First-principles data

[B2GP-PLYP-D3(BJ)//ωB97X-D3(BJ)] the gas-phase dissociative ionization e⁻ + YOCl → YCl + O⁺ + 2 e⁻ (remark: not checked against measurements): reaction threshold energy from thermochemistry at 0 K = 20.23 eV